Calculated properties

Si self-diffusion along the Σ5 (210)[001] symmetric tilt grain boundary in diamond-cubic Si, q = 0 e / PBEsol (remark: not checked against measurements; a lower path may exist) / silicon vacancy migration barrier in the [001] direction 1.50 eV / silicon vacancy migration barrier in the [1-20] direction 1.69 eV / Si self-interstitial migration energy along [001] 0.66 eV / Si self-interstitial migration energy along [1-20] 0.66 eV